Simulation summary

Within r2SCAN+rVV10, RbS₁₀TaW₄ [Amm2, orthorhombic] is found to have a shear modulus of elasticity of 24 GPa and an E-modulus of 60 GPa.